Calculated properties

When InGa2As3 (P63mc) is calculated with GGA-PBE, the G_Hill is 32.00 GPa, the Young's modulus E in the Hill approximation is 80.34 GPa, the C11 is 98.76 GPa, the C12 is 36.22 GPa, the C13 is 24.85 GPa and the C33 is 123.9 GPa.
We ran MACE-MPA-0 (machine-learned potential) on HfMoO4 (Pc) and found that its G_Hill is 81.00 GPa, its Young's modulus E in the Hill approximation is 215.5 GPa, its Hill-averaged Poisson ratio is 0.331, its isotropic aggregate VP is 6.306 km s⁻¹, its polycrystalline shear wave velocity is 3.173 km s⁻¹ and its θD from elastic constants is 467.4 K.
We ran MACE-MPA-0 (machine-learned potential) on ZrTaCSi (R3m) and found that its G_Hill is 49.16 GPa, its Young's modulus E in the Hill approximation is 131.0 GPa, its C11 is 261.7 GPa, its C12 is 115.3 GPa, its C13 is 102.0 GPa and its C33 is 120.8 GPa.
We ran GFN1-xTB (tight binding) on Ga4AlNAs4 (I-4m2) and found that its G_Hill is 29.99 GPa, its Young's modulus E in the Hill approximation is 77.83 GPa, its C11 is 117.5 GPa, its C12 is 31.99 GPa, its C13 is 48.01 GPa and its C33 is 87.71 GPa.
We ran MACE-MPA-0 (machine-learned potential) on Fe7Al2Ga2 (P-6m2) and found that its G_Hill is 49.60 GPa, its Young's modulus E in the Hill approximation is 132.3 GPa, its C11 is 235.6 GPa, its C12 is 140.7 GPa, its C13 is 48.24 GPa and its C33 is 253.6 GPa.
We ran PET-OMat-S (machine-learned potential) on Ti2Ru4PtAl3 (R3m) and found that its G_Hill is 107.6 GPa, its Young's modulus E in the Hill approximation is 274.5 GPa, its C11 is 344.0 GPa, its C12 is 132.9 GPa, its C13 is 136.1 GPa and its C33 is 337.6 GPa.
We ran PET-OMat-S (machine-learned potential) on RuNiTi2 (P4/mmm) and found that its G_Hill is 59.57 GPa, its Young's modulus E in the Hill approximation is 160.5 GPa, its C11 is 268.1 GPa, its C12 is 127.1 GPa, its C13 is 142.8 GPa and its C33 is 217.3 GPa.
We ran PET-OMAD-S (machine-learned potential) on hexagonal tungstia (P6/mmm) and found that its G_Hill is 111.2 GPa, its Young's modulus E in the Hill approximation is 275.8 GPa, its C11 is 371.2 GPa, its C12 is 86.54 GPa, its C13 is 30.94 GPa and its C33 is 567.8 GPa.
We ran PET-OMat-S (machine-learned potential) on MnFeCoNi9 (Amm2) and found that its G_Hill is 91.83 GPa, its Young's modulus E in the Hill approximation is 234.9 GPa, its Hill-averaged Poisson ratio is 0.279, its isotropic aggregate VP is 5.856 km s⁻¹, its polycrystalline shear wave velocity is 3.241 km s⁻¹ and its θD from elastic constants is 482.7 K.
We ran SevenNet-l3i5 (machine-learned potential) on Mn3Ni3AsP2 (P-6) (remark: not the ground state) and found that its G_Hill is 57.31 GPa, its Young's modulus E in the Hill approximation is 153.9 GPa, its C11 is 237.9 GPa, its C12 is 128.2 GPa, its C13 is 128.3 GPa and its C33 is 220.4 GPa.
When Cd3Hg2S3Se2 (R3m) is calculated with PBEsol+D3, the G_Hill is 13.82 GPa, the Young's modulus E in the Hill approximation is 38.99 GPa, the C11 is 96.80 GPa, the C12 is 64.02 GPa, the C13 is 56.94 GPa and the C33 is 102.4 GPa.
When rocksalt stannous selenide (Fm-3m) is calculated with PET-OMat-S (machine-learned potential), the G_Hill is 22.52 GPa, the Young's modulus E in the Hill approximation is 58.14 GPa, the C11 is 116.8 GPa, the C12 is 11.13 GPa, the C44 is 11.64 GPa and the Hill-averaged Poisson ratio is 0.291. As measured, SnSe (Pnma) has a shear modulus of 9.7 GPa (ultrasonic pulse echo) and a Young's modulus of 26.4 GPa (ultrasonic pulse echo). As measured, SnSe (α, Pnma) has a Poisson's ratio of 0.22.
When molybdenum (Im-3m) is calculated with EAM (force field), the G_Hill is 123.7 GPa, the Young's modulus E in the Hill approximation is 320.5 GPa, the C11 is 449.4 GPa, the C12 is 167.1 GPa, the C44 is 113.2 GPa and the Hill-averaged Poisson ratio is 0.295. Measurements on Mo (Im-3m) find a shear modulus of 121 GPa (bcc), a Young's modulus of 317 GPa (polycrystal, as-rolled), a C11 of 460 GPa (single crystal, 293 K, ultrasonic), a C12 of 176 GPa (bcc, single crystal, 298 K), a C44 of 106.8 GPa (single crystal, 300 K, adiabatic) and a Poisson's ratio of 0.32 (bcc, 298 K).
We ran r²SCAN on cubic perovskite lead metastannate and found that its G_Hill is 92.82 GPa, its Young's modulus E in the Hill approximation is 235.8 GPa, its C11 is 305.5 GPa, its C12 is 104.1 GPa and its C44 is 87.93 GPa.
When EuSrVO4 (I4mm) is calculated with PET-OMat-S (machine-learned potential), the G_Hill is 53.25 GPa, the Young's modulus E in the Hill approximation is 140.5 GPa, the C11 is 168.7 GPa, the C12 is 105.1 GPa, the C13 is 102.9 GPa and the C33 is 211.7 GPa.
When Sc2AlN3 (C2/m) is calculated with SevenNet-0 (machine-learned potential), the G_Hill is 121.0 GPa and the Young's modulus E in the Hill approximation is 310.6 GPa.
We ran GGA-PBE on CSiO4 (F-43m) and found that its G_Hill is 67.32 GPa, its Young's modulus E in the Hill approximation is 178.9 GPa, its C11 is 227.8 GPa, its C12 is 146.8 GPa and its C44 is 94.63 GPa.
When YAlN2 (P4/mmm) is calculated with PET-MAD-S 1.6+D3(BJ) (machine-learned potential), the G_Hill is 144.3 GPa, the Young's modulus E in the Hill approximation is 342.2 GPa, the C11 is 378.7 GPa, the C12 is 74.48 GPa, the C13 is 88.16 GPa and the C33 is 374.1 GPa.
We ran SevenNet-l3i5+D3(BJ) (machine-learned potential) on HfSn2SiO8 (Cmm2) and found that its G_Hill is 106.5 GPa, its Young's modulus E in the Hill approximation is 274.4 GPa, its Hill-averaged Poisson ratio is 0.288, its isotropic aggregate VP is 7.129 km s⁻¹, its polycrystalline shear wave velocity is 3.887 km s⁻¹ and its θD from elastic constants is 576.4 K.
When WVSi4 (I41/amd) is calculated with MACE-MPA-0 (machine-learned potential), the G_Hill is 152.7 GPa, the Young's modulus E in the Hill approximation is 376.9 GPa, the C11 is 458.4 GPa, the C12 is 94.14 GPa, the C13 is 125.0 GPa and the C33 is 529.4 GPa.
We ran PET-OMat-S (machine-learned potential) on Ni2RhAl3 (P4/mmm) and found that its G_Hill is 78.03 GPa, its Young's modulus E in the Hill approximation is 202.7 GPa, its C11 is 237.3 GPa, its C12 is 124.9 GPa, its C13 is 142.9 GPa and its C33 is 212.9 GPa.
When Pb4ZnSe5 (I4/mmm) is calculated with GFN1-xTB (tight binding), the G_Hill is 29.74 GPa, the Young's modulus E in the Hill approximation is 78.87 GPa, the C11 is 134.9 GPa, the C12 is 98.59 GPa, the C13 is 27.07 GPa and the C33 is 123.7 GPa.
When InGa2P2Sb (Imm2) (at the lattice parameters of InGa2As2Sb) is calculated with GGA-PBEsol, the G_Hill is 32.95 GPa, the Young's modulus E in the Hill approximation is 78.82 GPa, the Hill-averaged Poisson ratio is 0.196, the isotropic aggregate VP is 4.351 km s⁻¹, the polycrystalline shear wave velocity is 2.675 km s⁻¹ and the θD from elastic constants is 295.4 K.
When CaCr2PAs (I4mm) is calculated with MACE-MPA-0 (machine-learned potential) (remark: doubtful: it relaxed to a cell whose proportions differ from the given one's by over 8%), the G_Hill is 24.62 GPa, the Young's modulus E in the Hill approximation is 64.97 GPa, the C11 is 126.2 GPa, the C12 is 42.20 GPa, the C13 is 48.62 GPa and the C33 is 56.01 GPa.